trigonal Rh₂Cu (P-3m1) | r2SCAN | spectral reflectance R(λ) at 450 nm: 69 % | spectral reflectance R(λ) at 550 nm: 74 % | spectral reflectance R(λ) at 633 nm: 77 % | spectral reflectance R(λ) at 650 nm: 77 %
SrPt5P2 (Immm) | r2SCAN | spectral reflectance R(λ) at 450 nm: 44 % | spectral reflectance R(λ) at 550 nm: 43 % | spectral reflectance R(λ) at 633 nm: 47 % | spectral reflectance R(λ) at 650 nm: 47 %
tetragonal SmCuGa₃ (I4mm) | r2SCAN | spectral reflectance R(λ) at 450 nm: 58 % | spectral reflectance R(λ) at 550 nm: 61 % | spectral reflectance R(λ) at 633 nm: 59 % | spectral reflectance R(λ) at 650 nm: 57 %
YbRhIn4 (Pmma) | r2SCAN | spectral reflectance R(λ) at 450 nm: 61 % | spectral reflectance R(λ) at 550 nm: 63 % | spectral reflectance R(λ) at 633 nm: 63 % | spectral reflectance R(λ) at 650 nm: 63 %
trigonal CaLaMg₂Ge₂ (P-3m1) | r2SCAN | spectral reflectance R(λ) at 450 nm: 45 % | spectral reflectance R(λ) at 550 nm: 46 % | spectral reflectance R(λ) at 633 nm: 45 % | spectral reflectance R(λ) at 650 nm: 45 %
full-Heusler Rh₂HfAl | r2SCAN | spectral reflectance R(λ) at 450 nm: 34 % | spectral reflectance R(λ) at 550 nm: 41 % | spectral reflectance R(λ) at 633 nm: 48 % | spectral reflectance R(λ) at 650 nm: 48 %
monoclinic Tl₃Ca₂CeSe₆ (C2/m) | r²SCAN+rVV10 | spectral reflectance R(λ) at 450 nm: 21 % | spectral reflectance R(λ) at 550 nm: 22 % | spectral reflectance R(λ) at 633 nm: 27 % | spectral reflectance R(λ) at 650 nm: 26 %
tetragonal Mg₃TaPd₁₂ (P4/mmm) | r2SCAN | spectral reflectance R(λ) at 450 nm: 55 % | spectral reflectance R(λ) at 550 nm: 62 % | spectral reflectance R(λ) at 633 nm: 64 % | spectral reflectance R(λ) at 650 nm: 64 %
La3RuTe2 (I4/mmm) | r²SCAN+rVV10 | spectral reflectance R(λ) at 450 nm: 38 % | spectral reflectance R(λ) at 550 nm: 32 % | spectral reflectance R(λ) at 633 nm: 29 % | spectral reflectance R(λ) at 650 nm: 28 %
rhombohedral Sc₈C₃O₄N (R-3m) | r2SCAN | spectral reflectance R(λ) at 450 nm: 30 % | spectral reflectance R(λ) at 550 nm: 30 % | spectral reflectance R(λ) at 633 nm: 25 % | spectral reflectance R(λ) at 650 nm: 24 %
tetragonal Rh₂IrCu (P4/mmm) | r2SCAN | spectral reflectance R(λ) at 450 nm: 73 % | spectral reflectance R(λ) at 550 nm: 77 % | spectral reflectance R(λ) at 633 nm: 78 % | spectral reflectance R(λ) at 650 nm: 78 %
InSn2Bi (I-42d) | r²SCAN+rVV10 | spectral reflectance R(λ) at 450 nm: 46 % | spectral reflectance R(λ) at 550 nm: 45 % | spectral reflectance R(λ) at 633 nm: 44 % | spectral reflectance R(λ) at 650 nm: 43 %